Calculated properties

Rb2KAu3Bi2 (R-3m, rhombohedral), pressure: 3 GPa; DFT (r2SCAN); average volume per atom: 30 Å³ per atom
YGa2AlN4 (I-4); DFT (PBEsol); Debye temperature from elastic constants: 483.4 K